A W-on-Hf substitution paired with a Sn-on-Hf substitution in monoclinic hafnium oxide (charge -2, spin 1, about C1 symmetry, nucleus: O with 1 W at 1.99 Å, 1 Hf at 2.04 Å and 1 Sn at 2.28 Å, 1.99 Å from the atom with the most spin) was studied in r2SCAN on HSE06 geometries (remark: the sign means little, as η is near 1), where its eQV_zz/h at the ¹⁷O nucleus equals -2.16 MHz.

A F-on-O substitution paired with a C-on-O substitution in m-zirconia (charge 0, spin 1/2, on the O site with 4 Zr at a mean 2.21 Å and the O site with 3 Zr at a mean 2.09 Å, about C1 symmetry, nucleus: O with 4 Zr at 2.14 to 2.30 Å, 2.75 Å from the atom with the most spin) was studied in HSE06 (remark: this charge is never the stable one; the sign means little, as η is near 1), where its eQV_zz/h at the ¹⁷O nucleus equals -0.66 MHz and its EFG asymmetry (V_xx − V_yy)/V_zz equals 1.